Calculated properties

At the HSE06 level, the Zr-S pair (Zr_Si–S_O) in alpha-quartz silica (P3_221) (charge -1, spin 1/2, about C1 symmetry, nucleus: Si with 4 O at 1.60 to 1.62 Å, 5.05 Å from the atom with the most spin) (remark: the isotropic part lacks core polarization) shows an isotropic ²⁹Si hyperfine coupling a of -11.4 MHz and an axial ²⁹Si hyperfine coupling b (A∥ = a + 2b) of -0.53 MHz.

According to ωB97X-D3(BJ), the transition state of the gas-phase protolysis WH2Cp2 + CH3C(O)OH → WH2(CH3C(O)O)Cp + CpH (singlet-state reaction) has a magnitude of the imaginary frequency of 256 cm-1, a W-H distance (additional bond between the two reactants) of 2.33 Å, a W-H Mayer bond order (additional bond between the two reactants) of 0.14 and a total Hirshfeld charge on the first reactant's atoms of 0.50 e.

According to r2SCAN+rVV10//rev-vdW-DF2, the reaction MoCp(CO)(NO)* → Mo(CO)(NO)* + (Cp)* on Mo(111) (remark: the same calculation in rev-vdW-DF2 missed its lab check; DFT didn't follow the whole path) has an activation barrier from the adsorbed reactant of 1.19 eV.

At the HSE06 level, interstitial Zn in InAlP2 (P-4m2) (remark: a lower state may be missing; a further charge may be stable; this method missed its lab check) shows a highest stable charge of 2 e and a lowest stable charge of 0.00 e.

At the rev-vdW-DF2 level, HCOOH(ads) → HCOO(ads) + H(ads) on Rh(211) at a CO precoverage of 9.4 nm⁻² (1.07 nm² surface supercell) (remark: not checked against measurements) shows a reaction energy (each species adsorbed separately) of 0.24 eV.

According to DD-PBE0, a substitutional fluorine impurity (F_O) in an amorphous oxide of Ga and Zn in the atomic ratio 1:1 (mean over sites, E_F = E_CBM, vs. ½F2 and ½O2) (remark: a learned potential made the glass; not checked against measurements; some of its traps are shallow in r2SCAN, and may ionise in a larger cell) has a formation energy (charge -1) of -0.11 eV.

According to r2SCAN, Hf0.5Zr0.5O2 (polar orthorhombic, Pca2_1) co-doped with Al on 3.12% and Sc on 3.12% of cation sites, with charge-compensating vacancies on 1.56% of the O sublattice (zero stress, single Hf15Zr15AlScO63 SQS cell, homogeneous polarization switching with polar and spacer layers interchanged) (remark: not checked against measurements) has an energy of the reversed state relative to the start, with the dopants left in place of 20.6 meV per formula unit and a spontaneous polarization (half the charge switched along c) of 44.5 μC/cm².

According to r2SCAN, cubic tantalum carbide (TaC) (Fm-3m) ([111] tensile deformation with full transverse and shear relaxation) (remark: past the first instability in r2SCAN) has a strain energy (at 12.5% tensile strain) of 232.4 meV/atom, a strain energy (at 15% tensile strain) of 325.5 meV/atom, a strain energy (at 17.5% tensile strain) of 430.3 meV/atom, a strain energy (at 20% tensile strain) of 545.3 meV/atom, a strain energy (at 22.5% tensile strain) of 668.9 meV/atom and a strain energy (at 25% tensile strain) of 799.5 meV/atom.

At the RPBE//r2SCAN+rVV10 level, the reaction C2H2(g) → C2H2* (addition to dangling bonds; one C atom bonds to the bare site) at a bare C atom on otherwise hydrogen-covered diamond (110) surface (hydrogen attached to an adjacent carbon atom, in-plane cell area 1.07 nm²) (remark: r2SCAN+rVV10 missed its lab check on barriers) shows an activation barrier (from the adsorbed state) of 0.77 eV, a transition-state energy (relative to the separated reactants) of 0.81 eV, a reverse barrier of 0.47 eV and an overall barrier (largest rise from any state to a later one) of 0.81 eV.

At the r2SCAN level, near-interface Al vacancy in Al2O3/Al0.25Ga0.75N(0001) (in Al0.25Ga0.75N, 3.4 Å from interface 1 (Al0.25Ga0.75N (0001), Ga face, against Al2O3), 4 N neighbours) (remark: one site in one model; the same calculation in HSE06 missed its lab check) shows an effective correlation energy U (charge -1) of 0.48 eV and an effective correlation energy U (charge -2) of 0.59 eV.

According to RPBE on r2SCAN geometries, Ru at the Nb position in hexagonal niobium disilicide (NbSi2) (P6_222) (remark: not checked against measurements) has a solution energy (against bulk Ru and bulk Nb) of 0.76 eV.

At the r2SCAN+rVV10 level, a 6-layer stack of WSe2 in AbA BcB CaC AbA BcB AbA stacking (sites lettered from the bottom, anions in capitals) shows a lattice constant (fixed at the lone layer's) of 3.303 Å, an electrostatic potential step (vacuum above minus below) of -146.8 mV and an out-of-plane 2D polarization (positive upward) of -1.3 pC/m.

According to RPBE//rev-vdW-DF2, the dissociation of cyclo[CH(O)CH2CH2CHCHCH2CH2CH]* into COD* and O* on the Pt(111) surface (cod: 1,5-cyclooctadiene) (remark: not checked against measurements) has a reaction energy (each species adsorbed separately) of -0.23 eV.

At the r2SCAN ΔSCF on r2SCAN+rVV10 geometries level, an In atom (bonded to 3 C, and to Co of the surface) of intact adsorbed InMe3 on pristine CoSi2(111) terminated by a complete Si–Co–Si triple layer (θ = 0.91 nm⁻²) (remark: not checked against measurements; at best metastable, as a reacted form is lower) shows a core-level In 3d5/2 binding-energy shift (relative to In bonded to 3 C in gaseous InMe3, after adding the adsorbate-free surface's work function) of -2.83 eV, an initial-state part of the In 3d5/2 shift (relative to In bonded to 3 C in gaseous InMe3, after adding the adsorbate-free surface's work function) of -0.11 eV and a final-state (screening) part of the In 3d5/2 shift (relative to In bonded to 3 C in gaseous InMe3, after adding the adsorbate-free surface's work function) of -2.72 eV.

According to DLPNO-CCSD(T)/CBS//B3LYP-D4 plus ωB97M-V/SMD solvation with no outer waters, ligand exchange between [AsO2(H3SiO4)(OH)]⁻ and H4SiO4 yielding [AsO2(H3SiO4)2]⁻ and H2O in aqueous solution (ligand, in any protonation state: silicate) (remark: not checked against measurements, and ωB97M-V/SMD's mean absolute error on binding constants is 9.3 log units) has a log10 of the equilibrium constant at 25 °C of -1.1.

According to transition-state theory with Eckart tunneling on ωB97M-V//ωB97X-D3(BJ), the reaction of MoHCl3 with H2 to form MoH2Cl2 and HCl in the gas phase (remark: this method missed its lab check on rates) has a log10 of the rate constant in cm³ molecule⁻¹ s⁻¹ (100 °C, high-pressure limit) of -30.0, a log10 of the rate constant in cm³ molecule⁻¹ s⁻¹ (200 °C, high-pressure limit) of -26.1, a log10 of the rate constant in cm³ molecule⁻¹ s⁻¹ (300 °C, high-pressure limit) of -23.5 and a log10 of the rate constant in cm³ molecule⁻¹ s⁻¹ (400 °C, high-pressure limit) of -21.7.